{"compound": "Na₂PdC₂", "space_group": "#164", "system": "arsenic incorporated on the carbon sublattice, 1/12 substitution", "method": "MACE-MPA-0+D3(BJ) (machine-learned potential)", "substitution energy [eV]": 1.52}
{"compound": "(100)-oriented In₂AlSb₃ surface", "space_group": "#119", "system": "6.8 Å thick film", "method": "DFT (PBEsol)", "surface energy [J/m²]": 0.52}
{"compound": "W₂MoS₆", "system": "neutral molybdenum-on-sulfur antisite defect (next to 2 Mo and 1 W) in a sheet, supercell size: 27 atoms, reference: pure elements", "method": "PET-OMat-S (machine-learned potential)", "formation energy [eV]": 5.28}
{"compound": "B20 NiSi", "space_group": "P213", "system": "Al substituting for Ni, 6.25% Al", "method": "DFT (PBE)", "density of states within about 0.4 eV of the Fermi level [states/eV per atom]": 0.432}